With r²SCAN+rVV10, we obtain for GeAs4Te7 (No. 164) an electron mass (in the ab plane) of 0.10 m_e and an electron mass (along c) of 0.31 m_e. With r²SCAN+U, we obtain for strontium copper oxychloride (No. 139) an electrons per atom (filled shells, Cu 3d) of 9.3, a band centre from the valence band top (filled shells, Cu 3d) of -3.62 eV, an electrons per atom (filled shells, O 2p) of 5.3, a band centre from the valence band top (filled shells, O 2p) of -2.19 eV, an electrons per atom (filled shells, Cl 3p) of 5.7 and a band centre from the valence band top (filled shells, Cl 3p) of -3.20 eV. With r²SCAN+U, we obtain for bismuth chromite (No. 167) an electron density of states mass of 0.49 m_e, an effective density of conduction states at 300 K of 8.6e+18 per cm³, a distance to the next conduction band of its spin of 0.63 eV, a hole mass of 1.5 m_e, a hole density of states mass of 2.1 m_e and an effective density of valence states at 300 K of 7.8e+19 per cm³. With r²SCAN, we obtain for Zn3Ni2La4 (No. 10) a plasma frequency of 3.28 eV, a rms Fermi velocity of 3.68 ×10⁵ m/s, a resistivity times mean free path of 17.7 ×10⁻¹⁶ Ω m², a lowest plasma frequency of 2.62 eV, a highest plasma frequency of 3.95 eV and a resistivity times mean free path along best axis of 12.5 ×10⁻¹⁶ Ω m². Calculations on C13H15Cl2NO3Ru (No. 2) with r²SCAN+rVV10 yield an energy of formation of -0.3 eV/atom. Calculations on La12Ni6P (Im-3) with r²SCAN yield a unscreened plasma energy of free electrons of 1.93 eV, a lowest plasmon of 10.96 eV, a plasmonic quality −ε1/ε2 at 633 nm of 0.23, a sunlight absorbed by an opaque piece of 39 %, a daylight through a 10 nm film of 28 % and a mean interband ε2 from 800 to 2500 nm of 46. Calculations on VNb6In2Cl18 (No. 148) with r²SCAN+U yield a net moment of 0.1 μB/atom. Calculations on ordered CaZr0.25Ti0.75GeO5 (No. 2) with r²SCAN yield a distance to the next valence band of 0.13 eV. With r²SCAN, we obtain for ZnAuRhLa2 (No. 11) an electrons per atom (filled shells, La 5d) of 2.2, a band centre from the Fermi level (filled shells, La 5d) of -2.31 eV, an electrons per atom (filled shells, La 4f) of 0.2, a band centre from the Fermi level (filled shells, La 4f) of -2.03 eV, an electrons per atom (filled shells, Rh 4d) of 8.3 and a band centre from the Fermi level (filled shells, Rh 4d) of -2.64 eV. Calculations on In2Pt3NiY2 (No. 156) with r²SCAN yield a bulk modulus of 126 GPa. With r²SCAN+rVV10, we obtain for C9H14ClNO4S2 (P-1) an elastic constant (C45) of -0.7 GPa, an elastic constant (C46) of -0.5 GPa and an elastic constant (C56) of 0.2 GPa. With r²SCAN shifted to the HSE06 gap, we obtain for ordered Ge0.5Si0.5O2 (No. 82) a refractive index at long wavelengths of 1.52, an electronic permittivity of 2.32, a refractive index at 589 nm of 1.53, a birefringence at long wavelengths of 0.012, a birefringence at 589 nm of 0.012 and a Abbe number of 70.